## AlSiP in P3m1, ε_biax = -1.5% in the (0001) plane
DFT (r2SCAN) results
strain normal to the (0001) plane: 0.701 %

## Pb5SnPt6 in R32, ε_biax = -0.75% in the (0001) plane
DFT (r2SCAN) results
strain normal to the (0001) plane: 0.471 %

## MoV5 in P-3m1, ε_biax = -1.2% in the (0001) plane
DFT (r2SCAN) results
strain normal to the (0001) plane: 1.948 %

## MgAgCl3 in R-3, +1.5% biaxial strain in the (0001) plane
DFT (r2SCAN) results
strain normal to the (0001) plane: -1.899 %

## In4As3Sb in R3m, ε_biax = -1.5% in the (0001) plane
DFT (r2SCAN) results
strain normal to the (0001) plane: 0.897 %

## zirconium diselenide in R-3m, ε_biax = -0.75% in the (0001) plane
HSE06+D3 results
strain normal to the (0001) plane: 0.320 %

## Ga4InP3Sb2 in R3m, ε_biax = +3% in the (0001) plane
DFT (r2SCAN) results
strain normal to the (0001) plane: -1.320 %

## Al3NP2 in P3m1, ε_biax = -3% in the (0001) plane
hybrid DFT (HSE06) results
strain normal to the (0001) plane: 1.420 %

## 4H-tin disulfide, ε_biax = +4.5% in the (0001) plane
r2SCAN+D3(BJ) results
strain normal to the (0001) plane: -3.653 %

## CoRu4Mo in R3, ε_biax = +1.6% in the (0001) plane
DFT (r2SCAN) results
strain normal to the (0001) plane: -1.124 %

## ZnLaSi in P-6m2, ε_biax = +1% in the (0001) plane
DFT (r2SCAN) results
strain normal to the (0001) plane: -0.639 %

## NiPt2CoSi2 in R3m, ε_biax = +0.75% in the (0001) plane
DFT (r2SCAN) results
strain normal to the (0001) plane: -1.123 %

## tantalum disulfide in R-3m, ε_biax = -2.4% in the (0001) plane
r2SCAN+D3(BJ) results
strain normal to the (0001) plane: 0.922 %

## germanium diselenide in P63mc, ε_biax = -4.5% in the (0001) plane
r2SCAN+rVV10 results
strain normal to the (0001) plane: 3.099 %

## Al2In3AsSb4 in R3m, ε_biax = -0.5% in the (0001) plane
DFT (r2SCAN) results
strain normal to the (0001) plane: 0.274 %

## InScN2 in R-3m, ε_biax = +0.75% in the (0001) plane
DFT (PBEsol) results
strain normal to the (0001) plane: -0.399 %